Computed values

monoclinic ZrO2 (P21/c), Cu on Zr's site, charge 0, spin 1/2, about C1 symmetry, nucleus: O with 2 Zr at 2.08 to 2.11 Å and 1 O at 2.38 Å, with the most spin
functional: HSE06 hybrid DFT
principal component of A(¹⁷O) with the smallest absolute value: 75.0 MHz
intermediate-magnitude principal value of the ¹⁷O hyperfine tensor: 77.3 MHz
¹⁷O HFC principal value A_ii (greatest in magnitude): -285 MHz
core-polarisation term of the isotropic ¹⁷O HFCC: 104 MHz

m-hafnium oxide, missing hafnium atom (VHf), charge -3, spin 1/2, about C1 symmetry, nucleus: O with 4 Hf at 2.17 to 2.29 Å and 1 O at 2.20 Å, 2.2 Å from the atom with the most spin
functional: HSE06 hybrid DFT
remark: this charge is never the stable one
principal component of A(¹⁷O) with the smallest absolute value: -25.8 MHz
intermediate-magnitude principal value of the ¹⁷O hyperfine tensor: -26.3 MHz
¹⁷O HFC principal value A_ii (greatest in magnitude): -125 MHz
core-polarisation term of the isotropic ¹⁷O HFCC: 27.7 MHz